Computed values

## NiCo₄S₈ (space group F-43m)
r2SCAN results
vibrational free energy at 50 K: 46 meV per atom
vibrational free energy at 100 K: 44 meV per atom
vibrational free energy at 200 K: 33 meV per atom
vibrational free energy at 298 K: 13 meV per atom
vibrational free energy at 600 K: -91 meV per atom
vibrational free energy at 1000 K: -286 meV per atom